DFT results

Crystal	Symmetry	System	Method	Calculated band gap [eV]
PdAl	No. 166	keeping the AuAl lattice	SCAN	0.0